{"compound": "chalcopyrite CuGaTe2", "space_group": "I-42d", "method": "PET-OMat-S (machine-learned potential)", "lowest zone-centre optic mode frequency (negative when imaginary) [cm-1]": 53.98}
{"compound": "InGa2P2As", "space_group": "I-4m2", "method": "r²SCAN", "effective mass of electrons [m_e]": 0.09}
{"compound": "CsKAuSb", "space_group": "P21/m", "method": "r²SCAN", "harmonic average of the effective mass of holes over crystal directions [m_e]": 1.297, "max. Γ phonon freq. (computed cell) [cm-1]": 176.5}
{"compound": "K2CdCl2Br2", "space_group": "I4/mmm", "method": "SOGGA", "effective mass of electrons [m_e]": 0.44}
{"compound": "tetragonal C₄Hf₃V", "space_group": "I4/mmm", "method": "GGA-PBEsol", "enthalpy of formation [eV atom⁻¹]": -0.77}
{"compound": "cubic GeSc₃", "space_group": "Pm3̄m", "method": "TPSS", "D(E) averaged from about 0.2 eV below to about 0.2 eV above E_F [states/eV per atom]": 1.738, "mean magnitude of the group velocity on the Fermi surface [10⁵ m/s]": 2.058}
{"compound": "tetragonal Hf₆Pd₄TiZr", "space_group": "I4mm", "method": "HSE06", "enthalpy of formation [eV atom⁻¹]": -0.55}
{"compound": "fluorite-type platinum dialuminide", "system": "-1.2% uniaxial strain along [001]", "method": "r²SCAN", "calculated density [g/cm3]": 8.059, "nearest-neighbor distance averaged over all atoms [angstrom]": 2.554, "minimum first-shell coordination distance d_min of Pt [angstrom]": 2.554, "maximum distance from Pt to its first-shell neighbors [angstrom]": 2.554, "avg. transverse strain ε_T [%]": 0.463, "experiment": "unstrained PtAl2 (Fm-3m): density = 7.963 g/cm³ (X-ray)"}
{"compound": "hexagonal Ag₂TeY₂", "space_group": "P6̄m2", "system": "on the lattice of Y2Cu2Te", "method": "r2SCAN+SOC", "D(E) averaged from about 0.2 eV below to about 0.2 eV above E_F [states/eV per atom]": 0.504}
{"compound": "tetragonal Al₂Fe₃Ga", "space_group": "P4/mmm", "system": "-1.2% biaxial strain in the (001) plane", "method": "r²SCAN", "remark": "doubtful: it relaxed to a cell whose proportions differ from the given one's by over 8%", "lowest zone-centre optic mode frequency (negative when imaginary) [cm-1]": -106.0}
{"compound": "monoclinic AlCTaZr", "space_group": "Cm", "method": "HSE06", "enthalpy of formation [eV atom⁻¹]": -0.71}
{"compound": "rhombohedral Br₂CaHg", "space_group": "R3̄m", "method": "PET-MAD-S 1.6 (machine-learned potential)", "remark": "without LO-TO splitting", "top zone-centre optical mode [cm-1]": 240}
{"compound": "rhombohedral BiMg₂O₆Sb", "space_group": "R3̄", "method": "HSE06", "calculated density [g/cm3]": 6.297, "nearest-neighbor distance averaged over all atoms [angstrom]": 2.033, "lattice parameter along the a axis [angstrom]": 5.506, "lattice constant c [angstrom]": 14.33, "mean bond length between the Mg site and its 6 nearest neighbours [angstrom]": 2.158}
{"compound": "La2YMoO6", "space_group": "P1", "method": "HISS", "remark": "not the ground state", "volume per atom [Å³/atom]": 15.5}
{"compound": "CuAlCOCl4", "space_group": "P-1", "system": "+1% uniaxial strain along [100]", "method": "r2SCAN+D3(BJ)", "elastic strain energy [meV/atom]": 0.108, "uniaxial stress (tension positive) [GPa]": 0.126}
{"compound": "cubic Al₃Ru₄Sn", "space_group": "Im3̄m", "method": "rMS-RPBEl", "remark": "doubtful: it includes the strain energy of another functional's geometry", "mixing enthalpy with respect to Pm3̄m RuAl and Pm3̄m RuSn [meV/atom]": -5.059}
{"compound": "cubic Al₃Ge", "space_group": "Pm3̄m", "method": "PET-OMAD-S (machine-learned potential)", "remark": "without LO-TO splitting", "top zone-centre optical mode [cm-1]": 271}
{"compound": "trigonal CdHSbSr", "space_group": "P3m1", "method": "GGA-PBEsol", "volume per atom [Å³/atom]": 23.0}
{"compound": "monoclinic Ge₃O₈Pb", "space_group": "P2/m", "system": "on the lattice of SnGe3O8", "method": "GGA-PBEsol", "theoretical VBM–CBM gap [eV]": 0.73}
{"compound": "SrBi2O6", "space_group": "P-31m", "system": "+4.5% biaxial strain in the (10-10) plane", "method": "HSE06", "theoretical VBM–CBM gap [eV]": 2.72, "experiment": "unstrained SrBi2O6 (PbSb2O6 type, P-31m): band gap = 1.93 eV"}
{"compound": "rhombohedral Al₃CuGaInO₈", "space_group": "R3m", "method": "MACE-MPA-0 (machine-learned potential)", "shear sound speed (polycrystalline) [km s⁻¹]": 3.614, "Debye temperature derived from elastic moduli [K]": 550.6}
{"compound": "trigonal BrGaHg", "space_group": "P3m1", "system": "on the lattice of HgGaCl", "method": "HSE12", "theoretical VBM–CBM gap [eV]": 0.20}
{"compound": "Hf3SSe2Te3", "space_group": "P3m1", "system": "-4.5% biaxial strain in the (0001) plane, other dimensions held", "method": "r²SCAN", "D(E) averaged from about 0.2 eV below to about 0.2 eV above E_F [states/eV per atom]": 0.221}
{"compound": "rhombohedral IKO₆Sr₂", "space_group": "R3̄", "system": "-0.75% biaxial strain in the (11-20) plane", "method": "LDA", "remark": "doubtful: the cells may differ in a second way, such as a distortion that only some of them made, so their differences needn't come from the stated change", "elastic strain energy [meV/atom]": -0.175, "avg. in-plane stress (+ = tension) [GPa]": -0.620}